Crystal  Symmetry  Theory  Remark  ΔH_mix relative to Hg2SSe (I-42d) and Zn2SSe (I-42d) [meV/atom]
ZnHg3S2Se2  C2  DFT-r2SCAN  doubtful: it includes the strain energy of another functional's geometry  6.804